{"compound": "CaMn2I6", "space_group": "P-31m", "system": "selenium-for-iodine substitution (SeI), substituted fraction x = 1/18", "method": "r2SCAN", "net spin magnetisation per cell [μ_B]": 29, "maximum site-projected spin moment [μ_B]": 4.638}
{"compound": "ordered In0.6Ga0.4P", "space_group": "C2", "system": "neutral indium vacancy (VIn) (site 2 of 2), periodic cell with 30 atoms", "method": "r2SCAN", "remark": "doubtful: the moment doesn't fit the electron count, so bands are partly filled on this k-mesh", "net spin magnetisation per cell [μ_B]": 2.884, "maximum site-projected spin moment [μ_B]": 0.422}